DFT results

RbSe3Br (R3m) by DFT (r2SCAN) → theoretical density 3.650 g/cc, nearest-neighbor distance averaged over all atoms 2.736 angstrom, unit-cell parameter a 7.790 angstrom, lattice parameter c 10.45 angstrom, average first-shell bond length around the Se site 2.409 angstrom